First-principles data

a single Sn adatom on α-cristobalite SiO2(101) with 4.9 single silanols per nm², unreacted with the surface / DFT (PBEsol) (remark: the same calculation in r2SCAN+rVV10 missed its lab check; the program warned about an electronic state) / energy required to remove the adatom from the surface to vacuum as a free atom 0.72 eV
Co/TaC(100) (single adatom, bare surface), not reacted with the substrate / r²SCAN+rVV10 (remark: this method missed its lab check) / energy required to remove the adatom from the surface to vacuum as a free atom 2.98 eV
single Ag adatom on Si(111), with one CH3 on each top Si atom, not reacted with the substrate / HSE06+D3(BJ)//r²SCAN+rVV10 (remark: the same calculation in r2SCAN+rVV10 missed its lab check) / energy required to remove the adatom from the surface to vacuum as a free atom 0.25 eV
single nickel atom on the (100) face of copper, not reacted with the substrate / RPBE (remark: the same calculation in r2SCAN+rVV10 missed its lab check) / energy required to remove the adatom from the surface to vacuum as a free atom 2.96 eV
single titanium atom on the (110) face of tantalum, not reacted with the substrate / r²SCAN+rVV10 (remark: this method missed its lab check) / energy required to remove the adatom from the surface to vacuum as a free atom 4.61 eV
single molybdenum atom on the (0001) face of ruthenium, not reacted with the substrate / DFT (PBEsol) (remark: the same calculation in r2SCAN+rVV10 missed its lab check) / energy required to remove the adatom from the surface to vacuum as a free atom 6.11 eV
individual tantalum atom on a bare (0001)-oriented alpha-Al₂O₃ substrate, not reacted with the substrate / rev-vdW-DF2 (remark: the same calculation in r2SCAN+rVV10 missed its lab check) / energy required to remove the adatom from the surface to vacuum as a free atom 3.75 eV
single Ag adatom supported on a MoS₂ monolayer sheet, not reacted with the substrate / HSE06+D3(BJ)//r²SCAN+rVV10 (remark: the same calculation in r2SCAN+rVV10 missed its lab check) / energy required to remove the adatom from the surface to vacuum as a free atom 0.85 eV
Ag/GaN(101̄0) (single adatom, bare surface), not reacted with the substrate / rev-vdW-DF2 (remark: the same calculation in r2SCAN+rVV10 missed its lab check) / energy required to remove the adatom from the surface to vacuum as a free atom 1.46 eV
Fe adatom on bare TiN(111), Ti-terminated, not reacted with the substrate / r²SCAN+rVV10 (remark: this method missed its lab check; the slab's magnetism may be an artefact) / energy required to remove the adatom from the surface to vacuum as a free atom 3.94 eV
single W adatom on bare bixbyite In2O3(111), allowing chemical reaction with the surface / rev-vdW-DF2 (remark: the same calculation in r2SCAN+rVV10 missed its lab check; it reacts with the surface, and a lower structure may well be missing) / energy required to remove the adatom from the surface to vacuum as a free atom 8.18 eV
a single Ti adatom on monolayer 1T-HfS2, unreacted with the surface / HSE06+D3(BJ)//r²SCAN+rVV10 (remark: the same calculation in r2SCAN+rVV10 missed its lab check) / energy required to remove the adatom from the surface to vacuum as a free atom 3.99 eV
single Mo adatom on β-Si3N4(0001) with 6.0 Si-H and 6.0 NH per nm², allowing chemical reaction with the surface / r²SCAN+rVV10 (remark: this method missed its lab check; it reacts with the surface, and a lower structure may well be missing) / energy required to remove the adatom from the surface to vacuum as a free atom 0.89 eV
single Au adatom on bare wurtzite ZnO(10-10), not reacted with the substrate / DFT (PBEsol) (remark: the same calculation in r2SCAN+rVV10 missed its lab check) / energy required to remove the adatom from the surface to vacuum as a free atom 1.53 eV
single Mo adatom supported on a WS₂ monolayer sheet, not reacted with the substrate / HSE06+D3(BJ)//r²SCAN+rVV10 (remark: the same calculation in r2SCAN+rVV10 missed its lab check) / energy required to remove the adatom from the surface to vacuum as a free atom 1.05 eV
Rh/AlN(101̄0) (single adatom, bare surface), not reacted with the substrate / r²SCAN+rVV10 (remark: this method missed its lab check) / energy required to remove the adatom from the surface to vacuum as a free atom 3.37 eV
Pt/graphene (single adatom), not reacted with the substrate / rev-vdW-DF2 (remark: the same calculation in r2SCAN+rVV10 missed its lab check; the program warned about an electronic state) / energy required to remove the adatom from the surface to vacuum as a free atom 1.87 eV
a single Pd adatom on monolayer WSe2, unreacted with the surface / rev-vdW-DF2 (remark: the same calculation in r2SCAN+rVV10 missed its lab check) / energy required to remove the adatom from the surface to vacuum as a free atom 1.97 eV
single Ir adatom on bare Si0.5Ge0.5(100), with buckled dimers (p(2×2)), allowing chemical reaction with the surface / HSE06+D3(BJ)//r²SCAN+rVV10 (remark: the same calculation in r2SCAN+rVV10 missed its lab check; an atom lies within the surface; it reacts with the surface, and a lower structure may well be missing; the program warned about an electronic state) / energy required to remove the adatom from the surface to vacuum as a free atom 5.99 eV
a single Nb adatom on W(110), unreacted with the surface / DFT (PBEsol) (remark: the same calculation in r2SCAN+rVV10 missed its lab check; the program warned about an electronic state) / energy required to remove the adatom from the surface to vacuum as a free atom 7.08 eV
Al_1 on bare monoclinic HfO₂(1̄11), not reacted with the substrate / rev-vdW-DF2 (remark: the same calculation in r2SCAN+rVV10 missed its lab check; rests on an intact structure that is metastable against reacting with the surface) / energy required to remove the adatom from the surface to vacuum as a free atom 2.15 eV
single aluminum atom on the (110) face of molybdenum, not reacted with the substrate / r²SCAN+rVV10 (remark: this method missed its lab check) / energy required to remove the adatom from the surface to vacuum as a free atom 4.21 eV
a single Cu adatom on monolayer h-BN, unreacted with the surface / rev-vdW-DF2 (remark: the same calculation in r2SCAN+rVV10 missed its lab check) / energy required to remove the adatom from the surface to vacuum as a free atom 0.36 eV
Ir/NiAl(110) (single adatom, bare surface), not reacted with the substrate / RPBE (remark: the same calculation in r2SCAN+rVV10 missed its lab check) / energy required to remove the adatom from the surface to vacuum as a free atom 4.95 eV